Simulation summary

HfSe2 (P-3m1), P substituting for Se, under -1% of biaxial strain in the (0001) plane, 12.5% P
functional: PBE+D3(BJ)
unit-cell parameter a: 3.678 Å
c-axis lattice parameter: 5.945 Å
doped-site bond distance d_avg, averaged over the 3 nearest neighbours: 2.553 Å
relative change in volume per atom: -2.368 %

NbWS2Se2 (Cm)
functional: PBE+D3(BJ)
unit-cell parameter a: 12.20 Å
b-axis lattice constant: 3.296 Å
c-axis lattice parameter: 5.720 Å
crystal density: 7.294 g/cm^3
average distance from each atom to its closest neighbor: 2.460 Å
β angle of the conventional unit cell: 98.96 °

Nb2S3Se (P3m1), Br dopant on a Se site, 1 in 4
functional: PBE+D3(BJ)
unit-cell parameter a: 3.329 Å
c-axis lattice parameter: 11.80 Å
doped-site bond distance d_avg, averaged over the 3 nearest neighbours: 2.668 Å
relative change in volume per atom: 1.096 %

Si2GeSn (R3m), Mg substituting for Sn, 1 in 7
functional: r²SCAN
unit-cell parameter a: 4.048 Å
c-axis lattice parameter: 20.36 Å
doped-site bond distance d_avg, averaged over the 4 nearest neighbours: 2.549 Å
relative change in volume per atom: -0.521 %

chalcopyrite CuAlS2, Si dopant on an Al site, 1 in 8
functional: PBE
unit-cell parameter a: 5.359 Å
c-axis lattice parameter: 10.59 Å
doped-site bond distance d_avg, averaged over the 4 nearest neighbours: 2.333 Å
relative change in volume per atom: 0.534 %

V4AlC3 MAX phase, B dopant on a C site (site 2 of 2), 16.7% B
functional: PBE
unit-cell parameter a: 2.927 Å
c-axis lattice parameter: 22.87 Å
doped-site bond distance d_avg, averaged over the 6 nearest neighbours: 2.129 Å
relative change in volume per atom: 0.888 %

Pt4GeSi3 (Pm)
functional: PBE
unit-cell parameter a: 5.712 Å
b-axis lattice constant: 3.649 Å
c-axis lattice parameter: 6.048 Å
crystal density: 12.35 g/cm^3
average distance from each atom to its closest neighbor: 2.447 Å
β angle of the conventional unit cell: 90.20 °

YScN2 (C2/m)
functional: r²SCAN
unit-cell parameter a: 17.31 Å
b-axis lattice constant: 3.335 Å
c-axis lattice parameter: 5.788 Å
β angle of the conventional unit cell: 109.5 °

TaNbO5 (Pm), Zr substituting for Ta, 1 in 4
functional: PBE
unit-cell parameter a: 3.889 Å
b-axis lattice constant: 3.899 Å
c-axis lattice parameter: 6.929 Å
doped-site bond distance d_avg, averaged over the 6 nearest neighbours: 2.095 Å
relative change in volume per atom: 1.613 %

ScAg2 (I4/mmm)
functional: PBE
unit-cell parameter a: 3.566 Å
c-axis lattice parameter: 8.977 Å
experimental value: a = 3.519, c = 8.992 Å (MoSi2 type)

Sn3SiGe4 (P3m1)
functional: PBEsol
unit-cell parameter a: 4.217 Å
c-axis lattice parameter: 13.83 Å

TiW2 (P-3m1)
functional: PBEsol
unit-cell parameter a: 4.431 Å
c-axis lattice parameter: 2.747 Å

Pt3Se4Te2 (P3m1), In substituting for Pt (site 3 of 3), 1 in 12
functional: rev-vdW-DF2
unit-cell parameter a: 3.910 Å
c-axis lattice parameter: 15.15 Å
doped-site bond distance d_avg, averaged over the 6 nearest neighbours: 2.756 Å
relative change in volume per atom: 1.626 %

beta-HgS (F-43m)
functional: r²SCAN
unit-cell parameter a: 5.938 Å
crystal density: 7.379 g/cm^3
average distance from each atom to its closest neighbor: 2.571 Å
smallest interatomic separation: 2.571 Å
experimental value: a = 5.86 Å (zinc blende), density = 7.73 g/cm³ (cubic, black, 293 K)

ScTaC2 (R-3m), Ti dopant on a Ta site, 1 in 7
functional: PBEsol
unit-cell parameter a: 3.169 Å
c-axis lattice parameter: 15.75 Å
doped-site bond distance d_avg, averaged over the 6 nearest neighbours: 2.201 Å
relative change in volume per atom: -0.454 %

Si5C2Ge3 (Cm)
functional: PBE
unit-cell parameter a: 6.237 Å
b-axis lattice constant: 3.602 Å
c-axis lattice parameter: 15.17 Å